Simulation summary

formula	space group	method	volume [Å³/atom]
orthorhombic Gd2SnO2Br4	Imm2	r2SCAN+rVV10	24.0